With r2SCAN, we obtain for PbHgSn2SeS3 (Cm) (remark: doubtful: it includes the strain energy of another functional's geometry) a formation energy from the elements of -0.40 eV atom⁻¹. Calculations on Sn6S5 (C2/m) (+0.8% uniaxial strain along [001]) with r2SCAN yield a distance from sulfur to the furthest atom in its first coordination sphere of 3.368 Å and an average strain perpendicular to the loading direction of -0.344 %. Calculations on Co8Fe4AlSi3 (Pm-3m) with r2SCAN yield a net magnetization of 1.44 Bohr magnetons per atom. Calculations on ZnTiO3 (Pnma) with GW (G₀W₀@HSE06) yield a median energy of optical excitations of 7.677 eV.